{"compound": "C substituting for Si at the Σ3 (112)[1-10] symmetric tilt grain boundary in fluorite CoSi2", "system": "substituting for Si 0.6 Å from the boundary plane, one solute atom per 1.04 nm²", "method": "r2SCAN", "remark": "not checked against measurements", "segregation energy relative to a substitutional site in bulk CoSi₂ (negative = favorable segregation) [eV]": -0.86}